Simulation summary

r2SCAN gives CaZrIrO6 (P-31c) a maximum local spin magnetic moment μ_spin within a sphere of 1.15 μ_B.